At the rVV10 level, In2Ga2S3Se [#156] (at 3 GPa) (remark: without LO-TO splitting) shows a maximum zone-center phonon frequency (no LO-TO splitting) of 326 1/cm.

According to PET-MAD-S 1.6 (machine-learned potential), BaPdIn2 [#63] (remark: without LO-TO splitting) has a maximum zone-center phonon frequency (no LO-TO splitting) of 152 1/cm.

According to PET-OMat-S (machine-learned potential), YTiMoIr2 [I-4m2] (remark: without LO-TO splitting) has a maximum zone-center phonon frequency (no LO-TO splitting) of 280 1/cm.

At the GFN1-xTB (tight binding) level, InAlP2 [#122] (-1.5% biaxial strain in the (001) plane) (remark: without LO-TO splitting) shows a maximum zone-center phonon frequency (no LO-TO splitting) of 417 1/cm.

According to LDA, SnCdSeTe [#186] (remark: without LO-TO splitting) has a maximum zone-center phonon frequency (no LO-TO splitting) of 200 1/cm.

At the GGA-PBEsol level, Zn3HgSn8 [#221] (remark: without LO-TO splitting) shows a maximum zone-center phonon frequency (no LO-TO splitting) of 141 1/cm.

At the GGA-PBEsol level, Ag4Zn2Ga [Cmmm] (remark: without LO-TO splitting) shows a maximum zone-center phonon frequency (no LO-TO splitting) of 200 1/cm.

At the r2SCAN+D3(BJ)-ATM level, Mg2GeSiN4 [#82] (remark: without LO-TO splitting) shows a maximum zone-center phonon frequency (no LO-TO splitting) of 833 1/cm.